Compound & Symmetry & Case & Method & Remark & Axial hyperfine parameter b of ⁹¹Zr (defined by A∥ = a + 2b) [MHz] \\
\hline
HfZrO4 & Pc & Si on Hf's site next to W on Hf's site, polar orthorhombic phase, Hf and Zr in alternate (001) planes, charge -1, spin 3/2, about C1 symmetry, nucleus: Zr with 7 O at 2.06 to 2.30 Å, 3.34 Å from the atom with the most spin & DD-PBE0 on HSE06 geometries & hardly checked against measurements for such a metal; the isotropic part lacks core polarization & 0.27 \\
monoclinic ZrO$_{2}$ & - & H$_{\mathrm{i}}$–Y$_{\mathrm{Zr}}$ complex, charge -1, spin 1/2, about C1 symmetry, nucleus: Zr with 7 O at 2.08 to 2.26 Å, 3.24 Å from the atom with the most spin & DD-PBE0 on HSE06 geometries & hardly checked against measurements for such a metal; this charge is never the stable one; the orbital term is left out, and may be large; the isotropic part lacks core polarization & -6.28 \\